Computed values

hexagonal Co₂ZrGe (P6₃/mmc) by r2SCAN -> formation energy -0.39 eV atom⁻¹
monoclinic Ba₄Ag₂O (P2₁/m) by r2SCAN -> formation energy -0.91 eV atom⁻¹